Computed values

rutile TiO2 with 4 Mg for Ti and 8 Sb for Ti in 12 formula units (lowest arrangement found, stress-free, space group P42/mnm, the ideal rutile cell's axes a ≤ b) was studied in PBEsol on r2SCAN+rVV10 geometries (remark: not checked against measurements), where its average antimony Born charge along a equals 4.79 e, its mean Born effective charge Z*_bb of Sb equals 4.79 e, its mean antimony Born dynamical charge along c equals 5.11 e, its average magnesium Born charge along a equals 2.13 e, its mean Born effective charge Z*_bb of Mg equals 2.13 e and its mean magnesium Born dynamical charge along c equals 2.33 e.